When an O atom (bonded to H and C, and to Si of the surface) of intact adsorbed BuOH on dried amorphous SiO2, with strained, exposed Si and 1.4 free OH per nm² (coverage 0.69 per nm²) is calculated with r2SCAN on r2SCAN+rVV10 geometries (remark: one small patch, and a learned potential made the glass; the surface is metastable, as it has a lower form), the Bader charge of O (ground state) is -1.28 e, the Bader charge of O (with the core hole, counting its charge) is -0.82 e and the adsorbate's gain of Bader electrons with the core hole (which overstates the charge transfer) is 0.15.

We ran r2SCAN on r2SCAN+rVV10 geometries on an O atom (in C3H9HfNO; bonded to H and Hf, and to Hf of the surface) of the adsorbed product of the step (O)2Hf(NEtMe)2* + H2O → (O)2Hf(NEtMe)(OH)* + HNEtMe (earlier: Hf(NEtMe)4 binds at O-H and loses NEtMe as HNEtMe, then the grafted group loses NEtMe as HNEtMe to another O-H) on hydroxylated monoclinic HfO2(-111), with 2.3 terminal OH and 2.3 bridging OH per nm² (coverage 0.76 per nm²) (remark: the product may have lower forms) and found that its Bader charge of O (ground state) is -1.31 e, its Bader charge of O (with the core hole, counting its charge) is -0.85 e and its adsorbate's gain of Bader electrons with the core hole (which overstates the charge transfer) is 0.24.